DFT results

fcc Ag (110) on a tetragonal PbTiO3 (100) substrate, lattice match 2 | r2SCAN+rVV10 (remark: this method failed a lab check: work of separation) | interface separation energy: 1.01 J m-2
P4/nmm LaOCl(001) on Pm-3m CsHgF3(100) | r2SCAN+rVV10 | interface separation energy: 0.468 J m-2 | d_min (film–substrate): 2.45 Å | interface dipole: 2.04 eV
hexagonal Zr5Si3 (10-11) on an orthorhombic SnS (100) substrate | r2SCAN+rVV10 (remark: this method failed a lab check: work of separation) | interface separation energy: 2.11 J m-2
fcc Th (111) on a hexagonal Nb4AlC3 (0001) substrate | r2SCAN+rVV10 | interface separation energy: 3.20 J m-2 | d_min (film–substrate): 2.89 Å | CPD: -1.01 eV
hexagonal Zn (0001) on a trigonal La2O3 (0001) substrate | r2SCAN+rVV10 (remark: this method failed a lab check: work of separation) | interface separation energy: 0.705 J m-2
monoclinic GeS2 (001) on an antifluorite Li2O (111) substrate | r2SCAN+rVV10 | interface separation energy: 0.262 J m-2 | d_min (film–substrate): 2.51 Å | interface dipole: 0.391 eV
cubic ZrRh3 (110) on a rhombohedral KPrO2 (10-14) substrate | r2SCAN+rVV10 (remark: this method failed a lab check: work of separation) | interface separation energy: 1.71 J m-2
cubic BaZrO3 (110) on an orthorhombic MgB7 (010) substrate | r2SCAN+rVV10 | interface separation energy: 2.23 J m-2 | d_min (film–substrate): 1.46 Å | interface dipole: -0.903 eV
tetragonal Ba2ZrO4 (001) on a tetragonal Ca4Sb2O (001) substrate | r2SCAN+rVV10 | interface separation energy: 0.612 J m-2 | d_min (film–substrate): 2.41 Å | interface dipole: -2.65 eV
Fm-3m NaCl(100) on P4mm BaTiO3(100) | r2SCAN+rVV10 | interface separation energy: 1.13 J m-2 | d_min (film–substrate): 2.50 Å | interface dipole: -0.0876 eV
I-42d AgGaTe2(101) on P42/mnm SnO2(110) | r2SCAN+rVV10 | interface separation energy: 1.01 J m-2 | d_min (film–substrate): 1.89 Å | interface dipole: -0.727 eV
cubic ZrB12 (100) on an orthorhombic GeS (001) substrate, lattice match 3 | r2SCAN+rVV10 (remark: this method failed a lab check: work of separation) | interface separation energy: 0.952 J m-2
I41/amd TbVO4(100) on Fm-3m GeTe(111) | r2SCAN+rVV10 | interface separation energy: 0.310 J m-2 | d_min (film–substrate): 2.06 Å | interface dipole: -0.0906 eV
fcc Al (110) on a tetragonal BaNb4O6 (100) substrate, lattice match 4 | r2SCAN+rVV10 | interface separation energy: 2.01 J m-2 | d_min (film–substrate): 1.88 Å | CPD: 0.869 eV
Pnma Ir3Si4(100) on Pm-3m RuAl(100), fit 2 | r2SCAN+rVV10 | interface separation energy: 5.84 J m-2 | d_min (film–substrate): 2.29 Å | CPD: -0.144 eV
hexagonal Ru (10-10) on a hexagonal VP (10-10) substrate | r2SCAN+rVV10 | interface separation energy: 4.39 J m-2 | d_min (film–substrate): 2.21 Å | CPD: -0.0904 eV